Li2Se2 (P63/mmc, hexagonal) by r2SCAN, harmonic -> min. optical phonon freq. at Γ (DFT-r2SCAN, neg. if imag.) -9 cm⁻¹, largest vibrational wavenumber at the Brillouin-zone centre (r2SCAN, LO shift omitted) 289 cm⁻¹, min. cell-doubling phonon freq. (r2SCAN, imaginary as negative) 21 cm⁻¹, ω_max (r2SCAN) 362 cm⁻¹
MgZn3Se4 (I-42m, tetragonal) by an independent-particle absorption spectrum (r2SCAN+rVV10, shifted to G0W0's gap) -> νd 16.7, E(α = 1 μm⁻¹) 3.21 eV, independent-particle birefringence Δn in the long-wavelength limit 0.000, spread in the absorption edge across light polarizations 0.00 eV, zero-frequency IPA refractive index n(0) 2.30, ion-clamped dielectric constant within the independent-particle approximation (IPA) 5.30
AlSiP (P3m1, trigonal), temperature: 300 by r2SCAN meta-GGA -> κL,c(300 K) from DFT (r2SCAN) + phonon BTE 83.20 W m⁻¹ K⁻¹
LiNiTiO4 (Imma, orthorhombic), temperature: 300 by Boltzmann equation in r2SCAN+U (remark: without scattering by spins) -> isotropically averaged lattice contribution to the thermal conductivity at room temperature (DFT+U, r2SCAN functional) 6.92 W m⁻¹ K⁻¹, lowest directional κL at room temperature (r2SCAN+U, phonon BTE) 4.25 W m⁻¹ K⁻¹, κL,max/κL,min at room temperature from the r²SCAN+U phonon BTE 2.31